{"compound": "ZnTe/Zn0.25Cd0.75Se heterostructure on a (001) ZnTe substrate", "method": "HSE06 + SOC", "conduction-band edge of the second layer above that of the first layer [eV]": -1.26, "valence-band edge of the first layer above that of the second layer [eV]": 0.744, "theoretical band gap of the first layer [eV]": 1.99, "theoretical band gap of the second layer [eV]": 1.47}
{"compound": "GaAs/AlAs on GaAs0.5625P0.4375(001)", "method": "HSE06 + SOC", "conduction-band edge of the second layer above that of the first layer [eV]": -0.182, "valence-band edge of the first layer above that of the second layer [eV]": 0.609, "theoretical band gap of the first layer [eV]": 1.40, "theoretical band gap of the second layer [eV]": 1.82, "experimental value": "the interface of AlAs with GaAs: valence band offset = 0.4 eV (GaAs's edge is the higher, GaAs-AlAs sequence; reverse sequence differs); the interface of GaAs with AlAs: conduction band offset = 0.29 eV (AlAs's edge is the higher, 300 K)"}
{"compound": "AgNbO3/CaZr0.5Ge0.5O3 heterostructure on a (001) KSbO3 substrate", "method": "a dielectric-dependent hybrid + SOC", "remark": "this method failed a lab check: barrier for electrons", "conduction-band edge of the second layer above that of the first layer [eV]": 2.75}
{"compound": "Si0.09375Ge0.90625/Si0.875Ge0.125 on Si0.25Ge0.75(110)", "method": "HSE06 + SOC", "conduction-band edge of the second layer above that of the first layer [eV]": -0.396, "valence-band edge of the first layer above that of the second layer [eV]": 0.526, "theoretical band gap of the first layer [eV]": 0.771, "theoretical band gap of the second layer [eV]": 0.901}
{"compound": "Si/Si0.65625Ge0.34375 heterostructure on a (001) Si substrate", "method": "HSE06 + SOC", "conduction-band edge of the second layer above that of the first layer [eV]": 0.112, "valence-band edge of the first layer above that of the second layer [eV]": -0.359, "theoretical band gap of the first layer [eV]": 1.12, "theoretical band gap of the second layer [eV]": 0.875}
{"compound": "Ge/Si0.03125Ge0.96875 heterostructure on a (110) Si0.75Ge0.25 substrate", "method": "HSE06 + SOC", "conduction-band edge of the second layer above that of the first layer [eV]": -0.00290, "valence-band edge of the first layer above that of the second layer [eV]": 0.0413, "theoretical band gap of the first layer [eV]": 0.432, "theoretical band gap of the second layer [eV]": 0.471}
{"compound": "GaAs0.125P0.875/In0.25Ga0.75As0.8125P0.1875 heterostructure on a (001) GaAs substrate", "method": "HSE06 + SOC", "conduction-band edge of the second layer above that of the first layer [eV]": -0.214, "valence-band edge of the first layer above that of the second layer [eV]": -0.235, "theoretical band gap of the first layer [eV]": 1.61, "theoretical band gap of the second layer [eV]": 1.17}
{"compound": "Ge/Ge0.96875Sn0.03125 heterostructure on a (001) Si0.3125Ge0.6875 substrate", "method": "HSE06 + SOC", "conduction-band edge of the second layer above that of the first layer [eV]": -0.0447, "valence-band edge of the first layer above that of the second layer [eV]": -0.0704, "theoretical band gap of the first layer [eV]": 0.699, "theoretical band gap of the second layer [eV]": 0.584}
{"compound": "GaAs0.125Sb0.875/Al0.25Ga0.75As0.25Sb0.75 heterostructure on a (001) AlSb substrate", "method": "HSE06 + SOC", "conduction-band edge of the second layer above that of the first layer [eV]": 0.122, "valence-band edge of the first layer above that of the second layer [eV]": 0.148, "theoretical band gap of the first layer [eV]": 0.310, "theoretical band gap of the second layer [eV]": 0.580}
{"compound": "K0.5Ag0.5NbO3/SrSn0.25Ti0.75O3 heterostructure on a (001) KTa0.5Sb0.5O3 substrate", "method": "a dielectric-dependent hybrid + SOC", "remark": "this method failed a lab check: barrier for electrons", "conduction-band edge of the second layer above that of the first layer [eV]": 0.644}
{"compound": "Cd0.6875Mg0.3125Te/CdTe heterostructure on a (001) CdTe substrate", "method": "HSE06 + SOC", "conduction-band edge of the second layer above that of the first layer [eV]": -0.274, "valence-band edge of the first layer above that of the second layer [eV]": -0.185, "theoretical band gap of the first layer [eV]": 1.73, "theoretical band gap of the second layer [eV]": 1.27}
{"compound": "Zn0.1875Cd0.8125Se/Hg0.375Cd0.125Mg0.5S0.625Se0.375 heterostructure on a (001) Zn0.125Cd0.875Se substrate", "method": "HSE06 + SOC", "conduction-band edge of the second layer above that of the first layer [eV]": 0.0529, "valence-band edge of the first layer above that of the second layer [eV]": 0.305, "theoretical band gap of the first layer [eV]": 1.48, "theoretical band gap of the second layer [eV]": 1.84}